ZnGeAsP(001) slab (I212121, orthorhombic) | r2SCAN meta-GGA (remark: may be polar) | surface formation energy 1.0 J m-2
Cd5Na3(101) slab (I-4m2, tetragonal) | r2SCAN+rVV10 | surface formation energy 0.4 J m-2
Al5Sr5Si(0001) slab (P-6m2, hexagonal) | r2SCAN meta-GGA | surface formation energy 0.6 J m-2
MgLa3O(110) slab (Pm-3m, cubic) | r2SCAN+rVV10 | surface formation energy 1.2 J m-2